Calculated properties

HSE06 gives a Ga vacancy near the interface of HfO2 on GaAs(110) (7.1 Å into the GaAs from interface 2, the lower (110) face of GaAs against HfO2, at a site bonded to 4 As) (remark: one site in one model; one charge is only metastable; the defect moves or rebonds away from this site; this method missed its lab check) an energy of the +2/+1 transition level relative to the valence-band edge of GaAs of -0.26 eV, a (+2/+1) charge transition level below the CBM of GaAs of 1.50 eV, a (+2/+1) charge transition level above the a-HfO₂ VBM of 2.94 eV and a separation between the amorphous HfO₂ conduction-band edge and the +2/+1 trap level, E_C − E_t of 2.62 eV.

TASK gives a regular As-As bond with added O near the interface of Al₂O₃ on As-terminated GaAs(001) (1.0 Å beneath the top (001) surface of GaAs, As-terminated, in contact with Al₂O₃, interface 1) (remark: one site in one model; one charge is only metastable; the passivant doesn't stay bonded at the defect; the defect moves or rebonds away from this site; includes a wider rearrangement of the stack; the same calculation in HSE06 missed its lab check) an energy of the +2/0 transition level relative to the valence-band edge of GaAs of -0.32 eV and an energy of the +1/0 transition level relative to the valence-band edge of GaAs of -1.22 eV.